With r²SCAN, we obtain for an O atom (bonded to 1 In, 1 Ga and 2 Zn at 1.82 to 2.47 Å) in low-density a-InGaZnO4 model with ρ = 5.53 g·cm⁻³ (no defects, quench #1) (remark: such values missed their lab check; a learned potential made the glass; the sign means little, as η is near 1) a C_Q(¹⁷O) of -2.63 MHz and an EFG asymmetry parameter η of 0.94.